Compound  Theory  Remark  Result
the reaction CN* → C* + N* on Si-terminated Mo3Si(110)  RPBE//rev-vdW-DF2  the barrier may be too low, as DFT didn't follow the whole path  energy barrier for the surface reaction from the adsorbed initial state 1.33 eV
Rh(CO)(ads) → Rh(ads) + CO(ads) on Rh(211)  optB88-vdW//rev-vdW-DF2  the same calculation in rev-vdW-DF2 missed its lab check  energy barrier for the surface reaction from the adsorbed initial state 0.19 eV
the reaction CH2OH* → HCHO* + H* on Ru(0001)  rev-vdW-DF2  this method missed its lab check  energy barrier for the surface reaction from the adsorbed initial state 0.71 eV
cyclo[CH(SiI$_3$)CHCHCHCH]* ⟶ (Cp)* + SiI$_3$* on NiSi$_2$(111) with Si termination  r2SCAN+rVV10//rev-vdW-DF2  the same calculation in rev-vdW-DF2 missed its lab check; a lower path, on which other bonds change too, may exist  energy barrier for the surface reaction from the adsorbed initial state 1.73 eV; transition-state energy referenced to the vapour-phase reactant -0.10 eV